Calculated properties

Task: estimate the PBE result for orthorhombic Ba2Li2PAs in Pmm2.
Answer: hole mass (harmonic mean over directions) 0.175 m_e, shear modulus (Hill average) 23.63 GPa, Young's modulus (Hill average) 58.16 GPa, Poisson's ratio (Hill average) 0.231 and longitudinal speed of sound in a polycrystal 4.056 km/s

Task: estimate the optB88-vdW result for trigonal ordered GeS0.6Se1.4 in P3m1 (remark: without LO-TO splitting).
Answer: highest zone-center phonon frequency 335 cm-1